Simulation summary

Crystal  Symmetry  Case  Functional  Remark  Net magnetic moment [μB per atom]
CoCa₃O  Pm3̄m  spins 120° spiral  HISS  -  0.00
Pd₄Ni₄PtFeTi₂  P1  -  r2SCAN  -  0.43
AlCo₄Hf₃  R3̄m  -  LDA  -  0.16
Al₅Ni₄Co  P3m1  -  PBEsol+SOC  -  0.11
LaMnO3  Pm-3m  -  LAK  -  0.80
FeCo₅  Cmmm  on the lattice of Cu5Fe  PBEsol  -  1.82
VSnS₃Se  Pm  -  r2SCAN  -  0.17
MnNi5Al4  P4/mmm  -  mBEEF  -  0.46
CoTaGe  Pnma  -  PBE  -  0.00
Ru₅PdGe₃  Amm2  on the lattice of PdPt5Ge3  SCAN+rVV10  -  0.28
CrHfF6  I4/mmm  spins alternating (110) planes  PBEsol+U  -  0.00
AgCo  R3̄m  spins alternating (0001) planes  LDA  -  0.00
Sr2ScFe3O9  P-3m1  -  TM  -  0.65
CuPbF₄  C2/m  -  r2SCAN  -  0.17
L12 Fe3Ga  Pm-3m  -  r2SCAN+rVV10  -  1.80
Sc2V2AsP3O16  Cm  spins alternating (001) planes  PBEsol  -  0.00
Ru3CoAgAl4  Fmm2  +3.6% biaxial strain in the (001) plane  SOGGA11  -  0.25
RhCo₄Ir₃  P4mm  at 6 GPa  optB88-vdW  -  0.72
CsCl-type CoSi  Pm-3m  -3% biaxial strain in the (001) plane  PBEsol  -  0.23
cubic VBaO₃  -  -  PBEsol  -  0.06
MnFe3PtCo  Pmm2  on the lattice of MnFe3PtPd  PBEsol  -  2.13
Zn₄FeTi₅  P4/mmm  on the lattice of Zr5FeZn4  r2SCAN  doubtful  0.27
MnAu5Al  P4/mmm  -  AM05  -  0.00
Be5Fe  F-43m  +3% uniaxial strain along [001]  optB88-vdW+SOC  -  0.23
Au₂Ti  I4/mmm  +3.6% shear strain between [100] and [001]  LDA  -  0.00
Cs2FeBrF6  I4/mmm  spins alternating (110) planes  HSE06  -  0.00
PtCo2PdNi4  Pmmm  -0.5% uniaxial strain along [100]  PBEsol  -  0.89
VSnTiS6  Cm  -  r2SCAN+D3(BJ)  -  0.11
CoInF₆  R3̄  -  PBEsol  -  0.50
InCoLi₂F₇  Ima2  -  PBE+U  -  0.00
Ag₄Ni₅  I4/mmm  on the lattice of Pd5Ag4  OFR2  -  0.34
Co₁₂W  Im3̄  -  PBEsol+SOC  -  1.26